When rhombohedral CaGa2As2(10-14) with an α-Ta(111) overlayer is calculated with r2SCAN+rVV10 (remark: this method failed a lab check: work of separation), the work of separation is 2.59 J/m².
We ran r2SCAN+rVV10 on cubic Si(110) with an orthorhombic SnS(100) overlayer, lattice match 2 and found that its work of separation is 0.923 J/m², its shortest distance across is 2.17 Å and its interface dipole is -0.902 eV.